At the r²SCAN level, InGaZnO4 (R3m) with Nb on 6.25% of the In sites (7.7×10²⁰ cm⁻³) (crystal with Ga and Zn in separate layers, periodic array of neutral dopants, at the undoped r2SCAN lattice, site symmetry 3m, no spin-orbit coupling) (remark: not checked against measurements; another form is close in energy, and other methods may prefer it; its carriers are neither clearly free nor bound) shows a conduction band velocity normalized to the undoped band's at the level one electron per dopant would reach (corrected for the dopant array's band folding) of 0.95, a fraction of spectral weight remaining in the unfolded conduction band at the one-electron-per-dopant filling level of 92 %, a Nb character of the conduction band at the Fermi level corresponding to one electron per dopant of 5.1 % and a pre-doping CB weight on the replaced atom at EF for 1 e⁻ per dopant of 1.8 %.
At the TASK on r2SCAN geometries level, Mg-substituted InSb (F-43m, 6.25% Mg occupancy on the In site, 9.0×10²⁰ cm⁻³) (neutral dopants in a periodic supercell, lattice constants fixed at the undoped r2SCAN+rVV10 values, without SOC) (remark: not checked against measurements) shows a carrier group velocity at the Fermi surface divided by that of the pristine host band, corrected for the array's zone folding of 0.95, an unfolded spectral weight at the Fermi level of 97 %, a magnesium admixture in the band at the Fermi energy of 0.4 % and a percentage contribution of the replaced atom to the undoped band at the Fermi level of 1.3 %.
According to TASK on r2SCAN geometries, W_Sn-doped Zn2SnO4 (P4122) at 25% site fraction, 3.1×10²¹ W/cm³ (neutral dopants arranged periodically, fixed undoped r2SCAN cell, without spin-orbit interaction) (remark: not checked against measurements) has a conduction band velocity normalized to the undoped band's at the level one electron per dopant would reach (corrected for the dopant array's band folding) of 0.98, a fraction of spectral weight remaining in the unfolded conduction band at the one-electron-per-dopant filling level of 86 %, a W character of the conduction band at the Fermi level corresponding to one electron per dopant of 4.3 % and a pre-doping CB weight on the replaced atom at EF for 1 e⁻ per dopant of 6.4 %.
According to TASK on r2SCAN geometries, cubic In2O3 (space group Ia-3) in which Bi replaces 3.12% of the In atoms (9.5×10²⁰ cm⁻³) (uncharged dopants in a regular array, each next to 6 oxygen atoms, r2SCAN lattice as before doping, point symmetry -3 at the dopant, SOC ignored) (remark: not checked against measurements; another form is close in energy, and other methods may prefer it) has a conduction band velocity normalized to the undoped band's at the level one electron per dopant would reach (corrected for the dopant array's band folding) of 0.96, a fraction of spectral weight remaining in the unfolded conduction band at the one-electron-per-dopant filling level of 86 %, a Bi character of the conduction band at the Fermi level corresponding to one electron per dopant of 1.7 % and a pre-doping CB weight on the replaced atom at EF for 1 e⁻ per dopant of 1.7 %.
At the LAK on r2SCAN geometries level, V-doped 3C-SiC (F-43m) with 3.12% of the Si sites substituted (1.5×10²¹ cm⁻³) (periodic impurity array (q = 0), undoped r2SCAN latt. params., site sym. -42m, w/o SOC) (remark: not checked against measurements; another form is close in energy, and other methods may prefer it) shows a conduction band velocity normalized to the undoped band's at the level one electron per dopant would reach (corrected for the dopant array's band folding) of 0.75, a fraction of spectral weight remaining in the unfolded conduction band at the one-electron-per-dopant filling level of 62 %, a V character of the conduction band at the Fermi level corresponding to one electron per dopant of 34 % and a pre-doping CB weight on the replaced atom at EF for 1 e⁻ per dopant of 2.3 %.
According to LAK on r2SCAN geometries, GaAlAs2 (P-4m2) with Be on 12.5% of the Ga sites (1.4×10²¹ cm⁻³) (ordered alloy, periodic array of neutral dopants, at the undoped r2SCAN lattice, no spin-orbit coupling) (remark: not checked against measurements) has a carrier group velocity at the Fermi surface divided by that of the pristine host band, corrected for the array's zone folding of 0.99, an unfolded spectral weight at the Fermi level of 97 %, a beryllium admixture in the band at the Fermi energy of 1.9 % and a percentage contribution of the replaced atom to the undoped band at the Fermi level of 2.0 %.
At the r²SCAN level, the F-43m phase of InP with Al-for-In substitution at 6.25% of the In positions (doping level 1.2×10²¹ cm⁻³) (neutral dopants in a periodic supercell, lattice constants fixed at the undoped r2SCAN+rVV10 values, without SOC) (remark: not checked against measurements) shows a conduction band velocity normalized to the undoped band's at the level one electron per dopant would reach (corrected for the dopant array's band folding) of 0.98, a fraction of spectral weight remaining in the unfolded conduction band at the one-electron-per-dopant filling level of 97 %, an Al character of the conduction band at the Fermi level corresponding to one electron per dopant of 1.6 % and a pre-doping CB weight on the replaced atom at EF for 1 e⁻ per dopant of 3.7 %.
At the LAK on r2SCAN geometries level, AlAs (F-43m) with Se on 6.25% of the As sites (1.4×10²¹ cm⁻³) (periodic array of neutral dopants, at the undoped r2SCAN lattice, no spin-orbit coupling) (remark: not checked against measurements) shows a carrier group velocity at the Fermi surface divided by that of the pristine host band, corrected for the array's zone folding of 1, an unfolded spectral weight at the Fermi level of 97 %, a selenium admixture in the band at the Fermi energy of 4.3 % and a percentage contribution of the replaced atom to the undoped band at the Fermi level of 2.2 %.